CaGaGeN₃ (Cc) (partner: Ag(001)) was studied in r2SCAN+rVV10, where its interfacial adhesion work W_adh with Ag(001) at the r²SCAN+rVV10 level equals 1.32 J m-2, its wetting ratio W_ad/2γ with Ag(001) (r²SCAN+rVV10) equals 0.52 and its γ_int with Ag(001) (r²SCAN+rVV10) equals 1.63 J m-2. ordered BeTe₀.₅Se₀.₅ (I-42d) was studied in r2SCAN+rVV10, where its interfacial adhesion work W_adh with Ag(001) at the r²SCAN+rVV10 level equals 0.64 J m-2, its γ_int with Ag(001) (r²SCAN+rVV10) equals 1.26 J m-2 and its wetting ratio W_ad/2γ with Ag(001) (r²SCAN+rVV10) equals 0.25. Sr₄PbTi₃O₁₂ (Cm) (partner: Ag(001)) was studied in r2SCAN+rVV10, where its interfacial adhesion work W_adh with Ag(001) at the r²SCAN+rVV10 level equals 1.35 J m-2. PbHfO₄ (P2/c) (partner: Ag(001)) was studied in r2SCAN+rVV10, where its interfacial adhesion work W_adh with Ag(001) at the r²SCAN+rVV10 level equals 1.70 J m-2, its wetting ratio W_ad/2γ with Ag(001) (r²SCAN+rVV10) equals 0.66 and its γ_int with Ag(001) (r²SCAN+rVV10) equals 0.81 J m-2. LiCuMg₃S₄ (R3m) (partner: Ag(001)) was studied in r2SCAN+rVV10, where its interfacial adhesion work W_adh with Ag(001) at the r²SCAN+rVV10 level equals 0.80 J m-2 and its wetting ratio W_ad/2γ with Ag(001) (r²SCAN+rVV10) equals 0.31. Within r2SCAN+rVV10, rutile SnO₂ (P4₂/mnm) is found to have an interfacial adhesion work W_adh with Ag(001) at the r²SCAN+rVV10 level of 1.20 J m-2, a γ_int with Ag(001) (r²SCAN+rVV10) of 1.61 J m-2 and a wetting ratio W_ad/2γ with Ag(001) (r²SCAN+rVV10) of 0.47. Within r2SCAN+rVV10, B₄C (C2) (partner: Ag(001)) is found to have an interfacial adhesion work W_adh with Ag(001) at the r²SCAN+rVV10 level of 2.18 J m-2, a wetting ratio W_ad/2γ with Ag(001) (r²SCAN+rVV10) of 0.86 and a γ_int with Ag(001) (r²SCAN+rVV10) of 2.73 J m-2.